Calculated properties

amorphous In-Ga-Zn oxide (In:Ga:Zn = 1:3:6), Ga atom (neighbours O at 1.82, 1.83 and 1.88 Å; H at 1.61 Å; nearest metal Zn at 2.91 Å; 1.61 Å from the defect) at an O vacancy holding two H (charge 0; as two H on metals; the missing O was bonded to 1 Ga and 3 Zn; nearest metals Ga at 1.6 Å, Zn at 2.1 Å, Zn at 2.2 Å, Zn at 2.7 Å and Zn at 3.4 Å) by r2SCAN (remark: not checked against measurements; a learned potential made the glass; with the core hole its sign may differ) → initial-state Ga 1s binding-energy shift (relative to its element's mean in the defect-free film) 0.27 eV, initial-state Ga 1s binding-energy shift (relative to the same atom without the defect) 0.48 eV
amorphous indium-gallium oxide (1:1 In:Ga), Ga atom (bonded to 5 O; 3.72 Å from the defect) at an O vacancy holding two H (charge +2; as one H on metal and a hydroxyl; the missing O was bonded to 2 In and 2 Ga; nearest metals Ga at 2.0 Å, In at 2.3 Å, Ga at 2.3 Å, In at 3.0 Å and In at 3.3 Å) by r2SCAN (remark: not checked against measurements; a learned potential made the glass; without the cell's charged background, about 0.2 eV higher per unit of positive charge; with the core hole its sign may differ) → initial-state Ga 1s binding-energy shift (relative to its element's mean in the defect-free film) 0.32 eV, initial-state Ga 1s binding-energy shift (relative to the same atom without the defect) 0.07 eV
a-InGaZnO (In:Ga:Zn = 3:2:1), Ga atom (bonded to 5 O; 3.77 Å from the defect) at interstitial H (charge -1; as H on metal; nearest metals In at 1.8 Å, Ga at 2.5 Å, Zn at 2.7 Å, In at 3.0 Å and Ga at 3.1 Å) by r2SCAN (remark: not checked against measurements; a learned potential made the glass; usually not the lowest form at this charge; without the cell's charged background, about 0.2 eV higher per unit of positive charge; with the core hole its sign may differ) → initial-state Ga 1s binding-energy shift (relative to its element's mean in the defect-free film) 0.00 eV, initial-state Ga 1s binding-energy shift (relative to the same atom without the defect) -0.07 eV
amorphous gallium-zinc oxide (5:1 Ga:Zn), Ga atom (bonded to 5 O; 3.62 Å from the defect) at an O vacancy holding one H (charge +1; as H on metal; the missing O was bonded to 3 Ga; nearest metals Ga at 1.6 Å, Ga at 1.9 Å, Ga at 3.0 Å, Ga at 3.2 Å and Ga at 3.6 Å) by r2SCAN (remark: not checked against measurements; a learned potential made the glass; includes a lasting rearrangement of the glass; without the cell's charged background, about 0.2 eV higher per unit of positive charge; with the core hole its sign may differ) → initial-state Ga 1s binding-energy shift (relative to its element's mean in the defect-free film) -0.06 eV, initial-state Ga 1s binding-energy shift (relative to the same atom without the defect) 0.48 eV
amorphous In-Ga-Zn oxide (In:Ga:Zn = 2:3:1), Ga atom (bonded to 4 O; 2.06 Å from the defect) at an O vacancy (charge 0; the missing O was bonded to 1 In and 2 Ga; nearest metals In at 1.6 Å, Ga at 1.8 Å, Ga at 2.1 Å, In at 2.9 Å and In at 3.6 Å) by r2SCAN (remark: not checked against measurements; a learned potential made the glass; with the core hole its sign may differ) → initial-state Ga 1s binding-energy shift (relative to its element's mean in the defect-free film) 0.08 eV, initial-state Ga 1s binding-energy shift (relative to the same atom without the defect) 0.22 eV
a-InGaZnO (In:Ga:Zn = 3:1:2), Ga atom (bonded to 4 O; 3.42 Å from the defect) at an O vacancy with one H 2.1 Å away (charge -1; as H on metal; the missing O was bonded to 3 In; the metals nearest to the vacant site are In at 1.8 Å, In at 2.1 Å, In at 2.5 Å, In at 3.7 Å and In at 3.7 Å) by r2SCAN (remark: not checked against measurements; a learned potential made the glass; the structure isn't a minimum in HSE06; it may ionize in a larger cell; metals trap two of the electrons, and in HSE06 such forms are almost never as stable as charge +1; without the cell's charged background, about 0.2 eV higher per unit of positive charge; with the core hole its sign may differ) → initial-state Ga 1s binding-energy shift (relative to its element's mean in the defect-free film) 0.10 eV, initial-state Ga 1s binding-energy shift (relative to the same atom without the defect) 0.15 eV
amorphous indium-gallium oxide (1:5 In:Ga), Ga atom (bonded to 4 O; 3.39 Å from the defect) at an O vacancy holding one H (charge +1; as H on metal; the missing O was bonded to 1 In and 2 Ga; nearest metals Ga at 1.8 Å, In at 2.3 Å, Ga at 3.0 Å, Ga at 3.6 Å and Ga at 3.7 Å) by r2SCAN (remark: not checked against measurements; a learned potential made the glass; includes a lasting rearrangement of the glass; without the cell's charged background, about 0.2 eV higher per unit of positive charge; with the core hole its sign may differ) → initial-state Ga 1s binding-energy shift (relative to its element's mean in the defect-free film) 0.12 eV, initial-state Ga 1s binding-energy shift (relative to the same atom without the defect) -0.02 eV
amorphous-phase Ga2O3, Ga atom (bonded to 5 O; 3.93 Å from the defect) at interstitial H (charge -1; as a hydroxyl; nearest metals Ga at 2.5 Å, Ga at 2.5 Å, Ga at 2.7 Å, Ga at 3.2 Å and Ga at 3.2 Å) by r2SCAN (remark: not checked against measurements; a learned potential made the glass; metals trap two of the electrons; without the cell's charged background, about 0.2 eV higher per unit of positive charge; with the core hole its sign may differ) → initial-state Ga 1s binding-energy shift (relative to its element's mean in the defect-free film) 0.13 eV, initial-state Ga 1s binding-energy shift (relative to the same atom without the defect) 0.01 eV
a-InGaZnO (In:Ga:Zn = 1:3:2), Ga atom (bonded to 5 O; 3.38 Å from the defect) at an O vacancy holding one H (charge -1; as H on metal; the missing O was bonded to 2 In, 1 Ga and 1 Zn; nearest metals Ga at 2.1 Å, In at 2.2 Å, Zn at 2.2 Å, In at 2.4 Å and Zn at 3.2 Å) by r2SCAN (remark: not checked against measurements; a learned potential made the glass; it may ionize in a larger cell; metals trap two of the electrons, and in HSE06 such forms are almost never as stable as charge +1; without the cell's charged background, about 0.2 eV higher per unit of positive charge; with the core hole its sign may differ) → initial-state Ga 1s binding-energy shift (relative to its element's mean in the defect-free film) -0.21 eV, initial-state Ga 1s binding-energy shift (relative to the same atom without the defect) -0.14 eV
a-InGaZnO (In:Ga:Zn = 10:1:1), Ga atom (bonded to 4 O; 2.84 Å from the defect) at an O vacancy holding one H (charge +1; as H on metal; the missing O was bonded to 2 In and 1 Ga; nearest metals In at 1.8 Å, In at 2.2 Å, Ga at 2.8 Å, In at 3.2 Å and In at 3.6 Å) by r2SCAN (remark: not checked against measurements; a learned potential made the glass; without the cell's charged background, about 0.2 eV higher per unit of positive charge; with the core hole its sign may differ) → initial-state Ga 1s binding-energy shift (relative to its element's mean in the defect-free film) 0.33 eV, initial-state Ga 1s binding-energy shift (relative to the same atom without the defect) 0.29 eV
a-InGaZnO (In:Ga:Zn = 1:4:1), Ga atom (bonded to 4 O; 3.96 Å from the defect) at interstitial H (charge -1; as a hydroxyl; nearest metals Ga at 2.5 Å, Ga at 2.6 Å, In at 2.8 Å, Ga at 2.8 Å and Ga at 3.6 Å) by r2SCAN (remark: not checked against measurements; a learned potential made the glass; metals trap two of the electrons, and in HSE06 such forms are almost never as stable as charge +1; without the cell's charged background, about 0.2 eV higher per unit of positive charge; with the core hole its sign may differ) → initial-state Ga 1s binding-energy shift (relative to its element's mean in the defect-free film) -0.13 eV, initial-state Ga 1s binding-energy shift (relative to the same atom without the defect) -0.06 eV
amorphous gallium-zinc oxide (1:1 Ga:Zn), Ga atom (bonded to 4 O; 2.86 Å from the defect) at an O vacancy with one H 2.5 Å away (charge -1; as H on metal; the missing O was bonded to 1 Ga and 2 Zn; the metals nearest to the vacant site are Ga at 1.6 Å, Zn at 1.7 Å, Zn at 2.2 Å, Ga at 2.9 Å and Ga at 3.3 Å) by r2SCAN (remark: not checked against measurements; a learned potential made the glass; metals trap two of the electrons; without the cell's charged background, about 0.2 eV higher per unit of positive charge; with the core hole its sign may differ) → initial-state Ga 1s binding-energy shift (relative to its element's mean in the defect-free film) 0.03 eV, initial-state Ga 1s binding-energy shift (relative to the same atom without the defect) -0.17 eV
a-InGaZnO (In:Ga:Zn = 3:1:1), Ga atom (bonded to 4 O; 3.67 Å from the defect) at interstitial H (charge -1; as H on metal; nearest metals Zn at 1.6 Å, In at 2.0 Å, In at 2.7 Å, Ga at 3.1 Å and In at 3.4 Å) by r2SCAN (remark: not checked against measurements; a learned potential made the glass; usually not the lowest form at this charge; without the cell's charged background, about 0.2 eV higher per unit of positive charge; with the core hole its sign may differ) → initial-state Ga 1s binding-energy shift (relative to its element's mean in the defect-free film) -0.33 eV, initial-state Ga 1s binding-energy shift (relative to the same atom without the defect) -0.18 eV
amorphous gallium-zinc oxide (2:1 Ga:Zn), Ga atom (bonded to 4 O; to 5 O without the defect; 2.21 Å from the defect) at an O vacancy holding one H (charge +1; as H on metal; the missing O was bonded to 2 Ga and 2 Zn; nearest metals Ga at 2.2 Å, Zn at 2.4 Å, Ga at 2.4 Å, Zn at 2.6 Å and Ga at 3.5 Å) by r2SCAN (remark: not checked against measurements; a learned potential made the glass; without the cell's charged background, about 0.2 eV higher per unit of positive charge; with the core hole its sign may differ) → initial-state Ga 1s binding-energy shift (relative to its element's mean in the defect-free film) -0.20 eV, initial-state Ga 1s binding-energy shift (relative to the same atom without the defect) 0.20 eV
amorphous indium-gallium oxide (2:1 In:Ga), Ga atom (with a share of the trapped electrons; neighbours O at 1.84, 1.86 and 1.94 Å; nearest metal In at 2.58 Å; 1.94 Å from the defect) at an O vacancy holding one H (charge -1; as H on metal; the missing O was bonded to 2 In and 2 Ga; nearest metals In at 1.9 Å, Ga at 1.9 Å, Ga at 2.1 Å, In at 2.6 Å and Ga at 3.5 Å) by r2SCAN (remark: not checked against measurements; a learned potential made the glass; metals trap two of the electrons, and in HSE06 such forms are almost never as stable as charge +1; without the cell's charged background, about 0.2 eV higher per unit of positive charge; with the core hole its sign may differ) → initial-state Ga 1s binding-energy shift (relative to its element's mean in the defect-free film) 0.12 eV, initial-state Ga 1s binding-energy shift (relative to the same atom without the defect) -0.16 eV
amorphous In-Ga-Zn oxide (In:Ga:Zn = 2:1:2), Ga atom (bonded to 4 O; 2.69 Å from the defect) at interstitial H (charge +1; as a hydroxyl; nearest metals In at 2.6 Å, Zn at 2.7 Å, In at 2.7 Å, Ga at 2.7 Å and In at 3.0 Å) by r2SCAN (remark: not checked against measurements; a learned potential made the glass; without the cell's charged background, about 0.2 eV higher per unit of positive charge; with the core hole its sign may differ) → initial-state Ga 1s binding-energy shift (relative to its element's mean in the defect-free film) 0.12 eV, initial-state Ga 1s binding-energy shift (relative to the same atom without the defect) 0.02 eV